First-principles data

When the aqueous-phase reaction between HOCl and GeH₄ forming HCl and GeH₃(OH) (1 M undissociated species in pure water, implicit solvent only) is calculated with LC-ωPBE-D3(BJ)/SMD//B3LYP-D4 (remark: checked against only a few measurements), the free-energy change ΔG from reactants to products at 25 °C is -275.9 kJ/mol.

We ran LAK with a full core hole on r2SCAN geometries on an O atom (neighbours Ga at 1.85 Å (which has 4 O), In at 2.09 Å (5 O), In at 2.14 Å (4 O); 2.57 Å from the defect) at an O vacancy (charge +2; the missing O was bonded to 3 In; nearest metals In at 2.2 Å, In at 2.4 Å, In at 2.7 Å, Ga at 2.8 Å and Zn at 3.3 Å) in amorphous In-Ga-Zn oxide (In:Ga:Zn = 2:3:1) (1 eV broadening, energy scale calibrated to ZnO's measured peak) (remark: such values missed their lab check; a learned potential made the glass) and found that its O K-edge onset energy (σ = 0.25 Mb) is 531.85 eV, its centroid energy of the O K-edge absorption spectrum between 528 and 548 eV is 538.24 eV, its energy of the 1st of 4 peaks in the oxygen K-edge X-ray absorption spectrum is 532.9 eV, its position of the 2nd of 4 oxygen K-edge absorption peaks is 535.0 eV, its O K-edge XAS peak energy E_peak (3rd of 4) is 536.9 eV and its energy of the 4th of 4 peaks in the oxygen K-edge X-ray absorption spectrum is 540.4 eV.

When the complex formed by H at an interstitial site and antisite Si on the Hf sublattice in hafnon (HfSiO₄) (charge 0, spin 1/2, about C1 symmetry, nucleus: O with 1 Si at 1.61 Å and 1 Hf at 2.15 Å, 2.54 Å from the atom with the most spin) is calculated with HSE06 (remark: this charge is never the stable one; the sign means little, as η is near 1), the C_Q(¹⁷O) is -2.38 MHz and the η is 0.98.

We ran HSE06-D3//r2SCAN+rVV10 on SiMe3(NHSiMe3) adsorbed on hydroxylated monoclinic HfO2(001), with 7.6 bridging OH per nm² (undissociated, 0.95 molecules/nm²) (remark: not checked against measurements) and found that its ΔE_ads (negative means binding) is -1.24 eV.

We ran r2SCAN + defect scattering theory on the complex formed by a missing Al atom and C at an interstitial site in orthorhombic Al-Re compound Al₆Re (Cmcm, no. 63) (Al(8g) vacancy) (remark: not checked against measurements; only the initial slope, as a whole at.% may add far less) and found that its direction-averaged residual resistivity per atomic percent in the dilute limit is 84.4 μΩ cm per at.%, its dilute-limit defect resistivity per at.% for current along a is 129 μΩ cm per at.%, its specific residual resistivity along the b axis (dilute limit) is 62.7 μΩ cm per at.% and its residual resistivity increase per at.% of defects along [001], dilute limit is 61.7 μΩ cm per at.%.

We ran r2SCAN on cleavage through a sheet of Sn on Rh sites in the (111) plane of Rh (Fm-3m) (4.0 Sn per nm² or 1 per 4 primitive cells of the plane, neutral cell, cut between atomic planes 2.19 Å apart, with Sn on the relaxed surface after cleaving) and found that its work function Φ (of the face with Sn) is 4.78 eV.

When the aqueous conversion of [Cu(C8H4O4)(H2O)5] (octahedral, doublet, ligand bound by 1 carboxyl O) to [Cu(C8H4O4)(H2O)3] (square pyramidal, doublet, ligand bound by 2 carboxyl O) (balanced by liquid water; ligand, in any protonation state: phthalate) is calculated with ωB97M-V/SMD//B3LYP-D4 with no outer waters (remark: not checked against measurements), the standard free energy change ΔG° at 25 °C is -13.9 kJ/mol.

When a single W adatom at a triangular-microfacet step edge (B step) on the (111) face of Cu is calculated with transition-state theory on PBEsol with r2SCAN+rVV10's prefactor (remark: the same calculation in r2SCAN+rVV10 missed its lab check on barriers; the adatom is metastable, as it's lower once it enters or rearranges the surface; functionals disagree on its spin), the per-path rate constant for interlayer hopping down the step at 25 °C is 0.0013 s⁻¹, the per-path rate constant for interlayer hopping down the step at 100 °C is 1.4 s⁻¹, the per-path rate constant for interlayer hopping down the step at 250 °C is 3900 s⁻¹ and the per-path rate constant for interlayer hopping down the step at 400 °C is 320000 s⁻¹.

We ran ωB97X-D3(BJ) on the gas-phase oxidative addition MoHCp(CO)2 + Si2H6 → MoH(SiH3)2Cp(CO)2 and found that its S(products) − S(reactants) at 298 K and 1 bar is -176.1 J/(mol K) and its ZPE contribution to the enthalpy of reaction is 10.7 kJ/mol.

We ran LAK + Landauer transport on the Al-decorated Σ5 (310)[001] symmetric tilt grain boundary in bcc W (substitutional (W replaced), solute loading 6.3 atoms per nm²) (remark: the same calculation in r2SCAN missed its lab check on pure metals' clean boundaries; the solute changed the boundary's structure; may not be converged) and found that its Δγ_GB (specific resistance change from the clean GB) is 1.19 fΩ m², its area-specific resistance is 2.48 fΩ m², its mean electron reflection probability is 65.5 % and its specific Landauer conductance (per unit area) is 0.2642 ×10¹⁵ S/m².

When the reaction Cu(hfac)(vtms)* → Cu(vtms)* + hfac* on Al/Cu-terminated θ-CuAl2(101) (hfac: hexafluoroacetylacetonate, vtms: vinyltrimethylsilane, SiC5H12) is calculated with optB88-vdW//rev-vdW-DF2 (remark: the same calculation in rev-vdW-DF2 missed its lab check), the transition-state energy relative to the adsorbed reactant is 0.06 eV and the transition-state energy referenced to the vapor-phase reactant is -2.42 eV.

When the elementary step CHC* + O* → C2* + OH* on Ir(100) is calculated with r2SCAN+rVV10//rev-vdW-DF2 (remark: the same calculation in rev-vdW-DF2 missed its lab check), the activation energy relative to the separately adsorbed reactants is 1.22 eV.

We ran r2SCAN on a free-standing 1.06 nm diameter [0001] nanowire of Ni2Al3 (P-3m1) (32 atoms per repeat, as Al19Ni13) and found that its proportion of bulk bonds up to 2.91 Å long missing from the unrelaxed as-cut structure is 22 % and its proportion of under-coordinated atoms in the unrelaxed, as-cut geometry is 66 %.

When the reaction Ru(hfac)2(CO)2(g) + 5/3 O3(g) → Ru(s) + 2 CF3CHO(g) + 3 CF2O(g) + CO2(g) + 4 CO(g) (hfac: hexafluoroacetylacetonate) is calculated with rev-vdW-DF2 (remark: this method missed its lab check, putting depositions too far uphill), the E_elec(products) − E_elec(reactants) is -6.53 eV, the free energy change of the reaction at 200 °C, 1 bar of each gas is -13.02 eV, the free energy change of the reaction at 300 °C, 1 bar of each gas is -14.27 eV and the free energy change of the reaction at 400 °C, 1 bar of each gas is -15.50 eV.

When the complex formed by a P-on-Si substitution and a Cl-on-C substitution in 4H-SiC (ground-state configuration in each charge state) is calculated with DD-r2SCAN (remark: its two charges lie on unlike sites or axes; not checked against measurements), the trap level E_t − E_v (2+/+) is 2.37 eV, the pressure dependence of the (+2/+1) level above E_V, d(E_T − E_V)/dP is 6 meV/GPa and the pressure coefficient of the energy separation from the (+2/+1) level up to the CBM is -3 meV/GPa.

When a S-on-O substitution in beta-Ga₂O₃ (C2/m, no. 12) (O site with Ga coordination number 3 and average bond distance 1.91 Å, supercell moment 1 μB for charge +1, 0 μB for charge 0) is calculated with HISS (remark: one charge is never the lowest (negative U); such values missed their lab check), the relaxation energy in charge state +1, from the equilibrium geometry of charge state 0 is 1.06 eV, the Huang–Rhys factor on the q = +1 potential energy surface, starting from the q = 0 structure is 31, the effective phonon energy at charge +1, +1/0 configuration coordinate is 28 meV, the relaxation energy in charge state 0, from the equilibrium geometry of charge state +1 is 1.15 eV, the Huang–Rhys factor on the q = 0 potential energy surface, starting from the q = +1 structure is 32 and the effective phonon energy at charge 0, +1/0 configuration coordinate is 30 meV.

We ran r2SCAN ΔSCF on an O atom (neighbours Ga at 1.92 Å (which has 4 O), In at 2.24 Å (5 O), In at 2.24 Å (6 O), In at 2.27 Å (6 O); 1.68 Å from the defect) at an O vacancy with one H 3.7 Å away (charge +1; as H on metal; the missing O was bonded to 3 In and 2 Zn; the metals nearest to the vacant site are Zn at 2.2 Å, In at 2.2 Å, In at 2.3 Å, In at 2.5 Å and Zn at 2.5 Å) in amorphous In-Ga-Zn oxide (In:Ga:Zn = 2:1:3) (remark: not checked against measurements; a learned potential made the glass; without the cell's charged background, about 0.2 eV higher per unit of positive charge) and found that its O 1s binding energy relative to the average for oxygen in the defect-free film is 0.11 eV.

We ran BEEF-vdW on rev-vdW-DF2 geometries on an ordered monolayer of the alcohol C18H38O (R-OH → RO* + H*, R = octadecyl, H* on a surface anion) on bare α-Al2O3(1-102) (remark: this kind of calculation missed its lab check) and found that its optimal packing density in terms of energy per molecule, comparing 2.74 and 4.11 is 2.74 molecules/nm².

When TiCpCl3 adsorbed on Si-terminated C54-TiSi2(111) precovered with 3.3 (Cp) per nm² (surface cell area 1.82 nm²) is calculated with RPBE//rev-vdW-DF2 (remark: the same calculation in rev-vdW-DF2 missed its lab check on clean surfaces; the clean surface's cell may differ in width), the adsorption energy penalty vs. the clean surface (positive = weaker binding) is 0.45 eV.

When the reaction Al(CH3CH(CH2)CH3)3* → Al(CH3CH(CH2)CH3)2* + CH3CH(CH2)CH3* on Al-terminated RuAl(100) precovered with 1.2 chd per nm² (1.61 nm² cell, chd: 1,3-cyclohexadiene) is calculated with harmonic transition-state theory on optB88-vdW//rev-vdW-DF2 (remark: the same calculation in rev-vdW-DF2 missed its lab check on clean surfaces' barriers; the path may rise further; only an estimate, as no saddle converged; may be too fast, as any rise to the separated fragments isn't counted), the 200 °C forward rate constant, log10(k/s⁻¹) is 10.9, the 300 °C forward rate constant, log10(k/s⁻¹) is 11.1 and the 400 °C forward rate constant, log10(k/s⁻¹) is 11.2.

We ran transition-state theory on r2SCAN+rVV10 on the reaction Si-O + NH3 → Si-NH2 + H-O of one molecule with one Si-O bond in ZrSiO₄ glass (attack on Si bonded to 4 O, cleaving one typical 1.64 Å bond to O that bridges 2 Si at 120°) (remark: not checked against measurements; a learned potential made the glass; other bonds change too; the search is unsure in glasses with a metal; the highest of 2 saddles; no tunnelling or back reaction) and found that its common logarithm of the rate per bond in s⁻¹ at sorption equilibrium with 1 bar of gas at 400 °C is -10.5 and its common logarithm of the rate per bond in s⁻¹ at sorption equilibrium with 1 bar of gas at 900 °C is -3.9.

When an Os-on-Al substitution in aluminum nitride (AlN) (charge -1, spin 1, about C3v symmetry, nucleus: N with 3 Al at 1.87 Å and 1 Os at 2.17 Å, 2.17 Å from the atom with the most spin) is calculated with HSE06, the ¹⁴N principal hyperfine coupling constant (smallest in magnitude) is -0.64 MHz, the ¹⁴N principal hyperfine coupling constant (middle by magnitude) is -0.64 MHz, the ¹⁴N hyperfine A-tensor eigenvalue with the largest absolute value is -2.05 MHz and the core-polarization correction to the ¹⁴N Fermi-contact hyperfine coupling is -0.07 MHz.

When C-on-Ga substitution close to the Al₂O₃/GaN(0001) heterointerface (3.3 Å into the GaN from its (0001) gallium-face interface with Al₂O₃ (interface 1)) is calculated with r2SCAN (remark: one site in one model; shallow levels aren't counted; includes a wider rearrangement of the stack), the energetically favoured charge state with E_F at the top of the GaN valence band is 4 e and the stable charge state for the Fermi level at the GaN conduction band minimum is 1 e.

We ran r2SCAN on an O atom (bonded to 2 In and 1 Ga; 3.58 Å from the defect) at interstitial H (charge -1; as a hydroxyl; nearest metals In at 2.4 Å, Ga at 2.6 Å, In at 2.6 Å, In at 2.7 Å and In at 2.8 Å) in amorphous indium gallium oxide with an atomic In:Ga ratio of 3:1 (remark: not checked against measurements; a learned potential made the glass; it may ionize in a larger cell; metals trap two of the electrons, and in HSE06 such forms are almost never as stable as charge +1; without the cell's charged background, about 0.2 eV higher per unit of positive charge; with the core hole its sign may differ) and found that its O 1s BE shift (initial state only) vs. mean O BE of the defect-free film is -0.18 eV and its O 1s binding energy shift without final-state effects, relative to the same atom in the absence of the defect is 0.06 eV.